{"compound": "Sc2In3La3O12", "space_group": "R3, No. 146", "method": "PBEsol", "mixing energy relative to In3ScO6 and La3ScO6 in the R-3 structure [meV per atom]": 49.07}